Simulation summary

* Cu2 Pt6 Re1 [#164]: PBEsol average volume per atom 14.2 Å3/atom
* H3 K3 Pd2 [#166]: r²SCAN average volume per atom 19.6 Å3/atom
* Nb4 Ti1 Zr1 [#164]: r²SCAN average volume per atom 18.6 Å3/atom
* SmInSe2 [R-3m]: r2SCAN+rVV10 average volume per atom 29.2 Å3/atom